DFT results

* hydrogen-doped cubic SrTiO<sub>3</sub> (space group Pm-3m), 4.17% O-site substitution, 2.1×10²¹ cm⁻³, periodic array of neutral dopants, at the undoped r2SCAN lattice, no spin-orbit coupling: LAK on r2SCAN geometries (remark: not checked against measurements) shift on doping of the fourth-lowest level into which the valence band edge splits -0.010 eV, spectral weight of the fourth-lowest level into which the valence band edge splits 33 %